DFT results

revPBE0 predicts that NaLiLuSbS4 (P2/m) has a computed band gap of 2.81 eV.
DFT-HSE06 predicts that trigonal platinum iridium silicide (PtIr₂Si₂) (P-3m1) has a computed band gap of 0.00 eV.
AM05 gives monoclinic Na₂In₂S₃Te (C2) (on the lattice of Ag2In2S3Te) a computed band gap of 1.89 eV.
HSEsol gives orthorhombic Ba₂HfOS₃ (Immm) a computed band gap of 2.52 eV.
DFT-HSE06 predicts that trigonal GeAs₄STe₆ (P-3m1) (+1.5% biaxial strain in the (0001) plane, other dimensions held) has a computed band gap of 0.43 eV.
DFT-r2SCAN predicts that tetragonal Hf₅Ag₃ intermetallic (P4/mmm) has a computed band gap of 0.00 eV.
DFT-PBEsol predicts that Zr2W3TiC6 (P4mm) (+1% biaxial strain in the (100) plane) has a computed band gap of 0.00 eV.
DFT-HSE06 gives rhombohedral CoCu₂Al₄ intermetallic (R-3m) a computed band gap of 0.00 eV.
DFT-HSE06 gives triclinic CsRb₃Cd₄O₂S₄ (P1) (on the lattice of CsRb3Cd4O2Se4) a computed band gap of 2.65 eV.
PBEsol+DMFT gives orthorhombic manganese tetraboride (MnB₄) (Immm) (+2.4% biaxial strain in the (100) plane, other dimensions held) a computed band gap of 0.00 eV.
RS-DDH predicts that orthorhombic Ga₃AlP₃As (Pmm2) has a computed band gap of 2.00 eV.
SG4 gives monoclinic La₄GeP₂Se (P2/m) a computed band gap of 0.00 eV.